MACE-MPA-0 (machine-learned potential) predicts that GaZnAl2Ni3 (C2/m, no. 12) has a K0 of 133 GPa.